First-principles data

According to r2SCAN on HSE06 geometries, S<sub>O</sub>–C<sub>O</sub> in monoclinic hafnium dioxide (space group P2<sub>1</sub>/c) (charge +1, spin 1/2, on the O site with 3 Hf at a mean 2.08 Å and the O site with 3 Hf at a mean 2.08 Å, about C1 symmetry, nucleus: O with 3 Hf at 2.04 to 2.16 Å, 3.93 Å from the atom with the most spin) (remark: in a test radical the isotropic part was over 25% off the all-electron value) has an a<sub>iso</sub>(¹⁷O) of -6.98 MHz and an electron–nuclear dipolar coupling constant T for ¹⁷O (A∥ = A<sub>iso</sub> + 2T) of -3.56 MHz.

According to r2SCAN on HSE06 geometries, Zn<sub>Al</sub>–Ga<sub>Al</sub> in alpha-aluminium oxide (charge 0, spin 1/2, about C1 symmetry, nucleus: O with 4 Al at 1.87 to 2.01 Å, 2.52 Å from the atom with the most spin) (remark: HSE06, which gave the structure, may spread the hole too far; in a test radical the isotropic part was over 25% off the all-electron value) has an a<sub>iso</sub>(¹⁷O) of -17.4 MHz and an electron–nuclear dipolar coupling constant T for ¹⁷O (A∥ = A<sub>iso</sub> + 2T) of -18.2 MHz.

At the DD-PBE0 on HSE06 geometries level, Bi<sub>Zr</sub> in monoclinic zirconium oxide (charge 0, spin 1/2, about C1 symmetry, nucleus: O with 3 Zr at 2.16 to 2.27 Å and 1 Bi at 2.28 Å, 2.28 Å from the atom with the most spin) (remark: this charge is never the stable one) shows an a<sub>iso</sub>(¹⁷O) of -25.0 MHz, an electron–nuclear dipolar coupling constant T for ¹⁷O (A∥ = A<sub>iso</sub> + 2T) of -15.9 MHz, a ¹⁷O C<sub>Q</sub> of -2.07 MHz and a ∫(ρ↑ − ρ↓) dV over the atom's Voronoi cell of 0.098 electrons.

According to HSE06, O<sub>i</sub>–Si<sub>Hf</sub> in ordered Hf<sub>0.5</sub>Zr<sub>0.5</sub>O<sub>2</sub> (space group Pc) (polar orthorhombic phase, Hf and Zr in alternate (001) planes, charge -1, spin 1/2, about C1 symmetry, nucleus: O with 1 Si at 1.75 Å, 1 O at 1.98 Å and 2 Zr at 2.14 to 2.29 Å, part of the defect and with the most spin) (remark: this charge is never the stable one) has an a<sub>iso</sub>(¹⁷O) of -74.3 MHz, an electron–nuclear dipolar coupling constant T for ¹⁷O (A∥ = A<sub>iso</sub> + 2T) of -81.9 MHz, a ∫(ρ↑ − ρ↓) dV over the atom's Voronoi cell of 0.483 electrons, a s-orbital spin population in the atom's PAW sphere of 0.012 electrons and a p-projected spin magnetization within the atom's PAW sphere of 0.423 electrons.